Simulation summary

compound & symmetry & case & theory & electron affinity (semilocal DFT) [eV] & semilocal IP [eV] \\
\hline
zirconium nitride bromide(001) & Pmmn, orthorhombic & - & r2SCAN+rVV10 & 4.48 & 6.69 \\
AgPbOBr & P4/nmm & (001) surface & r2SCAN+rVV10 & 4.17 & 4.90 \\
TlSrF5(110) & C2/c, monoclinic & - & r2SCAN+rVV10 & 4.74 & 8.33 \\
TlPb2O2Br(110) & P4mm, tetragonal & - & r2SCAN+rVV10 & 3.00 & 4.49 \\